DD-PBE0 on HSE06 geometries predicts that a defect pair of aluminum-site silicon and interstitial nitrogen in wurtzite AlN (P63mc) (charge +1, spin 1/2, about Cs symmetry, nucleus: Al with 4 N at 1.87 to 1.88 Å, 3.7 Å from the atom with the most spin, mean of 2 alike) (remark: the isotropic part lacks core polarization) has an isotropic component of the aluminum-27 hyperfine interaction of 3.97 MHz and a ²⁷Al anisotropic hyperfine constant b (A∥ = a + 2b) of 0.57 MHz.